Calculated properties

r²SCAN predicts that Ag₂HgGeSeS₃ in Pmn2₁ has a density of 5.78 g/cm³, an energy above competing phases of 11 meV/atom and a cohesive energy of 2.96 eV/atom.
r²SCAN predicts that Pb₄Zr₃TiO₁₂ in Pm has a density of 7.84 g/cm³, an energy above competing phases of 31 meV/atom and a cohesive energy of 6.02 eV/atom.
r²SCAN gives Cu2CdSiSe4 in Pmn21 a density of 5.40 g/cm³, an energy above competing phases of -2 meV/atom and a cohesive energy of 3.43 eV/atom.
r²SCAN gives Ce₃Sn in Pm-3m a density of 7.73 g/cm³, an energy above competing phases of -22 meV/atom, a cohesive energy of 4.32 eV/atom and a states at Fermi level of 1.44 per eV per atom.
r²SCAN gives CaNi4Sb2 in I4/mcm a density of 7.60 g/cm³, an energy above competing phases of 15 meV/atom, a cohesive energy of 4.06 eV/atom and a states at Fermi level of 0.57 per eV per atom.
r²SCAN predicts that kappa-phase Zr₉W₄Fe has a density of 9.41 g/cm³, an energy above competing phases of 72 meV/atom, a cohesive energy of 6.27 eV/atom and a states at Fermi level of 0.95 per eV per atom.
r²SCAN predicts that Ge(SeO₃)₂ in P2₁/c has a density of 4.26 g/cm³, an energy above competing phases of -48 meV/atom and a cohesive energy of 4.01 eV/atom. Experiment gives it a density of 4.336 g/cm³ (α, monoclinic, single crystal, X-ray density from lattice parameters).
r²SCAN gives R-Nb2O5 in C2/m a density of 4.50 g/cm³, an energy above competing phases of 8 meV/atom and a cohesive energy of 6.75 eV/atom. In experiments on Nb2O5 (phase not stated), the density is 4.568 g/cm³ (single crystal, specific gravity, crystals from hydrosulphate fusion) and the cohesive energy is 6.79 eV per atom.
r²SCAN gives Ti₂As₃Se in P4mm a density of 6.37 g/cm³, an energy above competing phases of 114 meV/atom, a cohesive energy of 4.16 eV/atom and a states at Fermi level of 0.29 per eV per atom.
r²SCAN+D4 predicts that LaTe3 in Cmcm has a density of 6.64 g/cm³, an energy above competing phases of -12 meV/atom and a states at Fermi level of 0.20 per eV per atom. In the lab, it shows a density of 6.88 g/cm³ (orthorhombic (pseudotetragonal)).
r²SCAN+rVV10 predicts that K₂MgZrMo₄O₁₆ in C2/m has a density of 3.43 g/cm³, an energy above competing phases of 30 meV/atom and a cohesive energy of 5.78 eV/atom.
r²SCAN gives V2MnB2 in P4/mbm a density of 6.43 g/cm³, an energy above competing phases of 47 meV/atom, a cohesive energy of 5.68 eV/atom and a states at Fermi level of 0.57 per eV per atom.